Computed values

Calculations on monoclinic Zn4SeTe2S in Cm, No. 8 (+1.6% uniaxial strain along [001], other dimensions held) with HSE yield a mean electron mass of 0.15 m_e. Calculations on MgCd2Cl6 in C2/m with TASK yield a mean electron mass of 0.63 m_e. Calculations on trigonal InAl3As2P2 in P3m1, No. 156 (-1.5% uniaxial strain along [11-20]) with OFR2 yield a mean electron mass of 0.37 m_e. With GGA-PBEsol, we obtain for cubic SrMgYTaO6 in F-43m, No. 216 (remark: doubtful: two programs disagree under PBEsol) a mean electron mass of 0.99 m_e. With rVV10, we obtain for triclinic C12H12N2Te2 in P-1, No. 2 (+2.4% uniaxial strain along [001]) a mean electron mass of 0.88 m_e. Calculations on ZnMn2TiO6 in R3 (+1.5% biaxial strain in the (0001) plane) with r²SCAN (remark: doubtful: two programs disagree under PBEsol) yield a mean electron mass of 2.36 m_e. Calculations on triclinic NaAuI6 in P-1, No. 2 with r²SCAN yield a mean electron mass of 1.63 m_e. Calculations on monoclinic F in C2/m, No. 12 with DFT-LDA yield a mean electron mass of 1.76 m_e. With rVV10, we obtain for monoclinic C34H24Te2 in C2/c, No. 15 a mean electron mass of 1.32 m_e. With HSE, we obtain for Sc2VAsO8 in I-4 (+1% uniaxial strain along [001]) a mean electron mass of 3.17 m_e. With HSE, we obtain for NaScAg2Cl6 in R3 (at 6 GPa) (remark: doubtful) a mean electron mass of 2.43 m_e. Calculations on monoclinic C4H3BrN2 in P21/c, No. 14 with r2SCAN+D4 yield a mean electron mass of 4.00 m_e. With r²SCAN, we obtain for cubic Pb2ZnWO6 in Fm-3m, No. 225 a mean electron mass of 1.41 m_e. With GGA-PBEsol, we obtain for trigonal CsRbSnF6 in P312, No. 149 a mean electron mass of 0.72 m_e. With r²SCAN, we obtain for AgSeO2F in P21/m a mean electron mass of 0.81 m_e. With GGA-PBEsol, we obtain for triclinic Ag2Zn2AlGaS6 in P1, No. 1 a mean electron mass of 0.17 m_e.